First-principles data

Crystal; Space group; Theory; Volume per atom [Å^3/atom]
C12H22Si2; #14; r2SCAN+rVV10; 9
Mg2SnF6; #162; r²SCAN; 14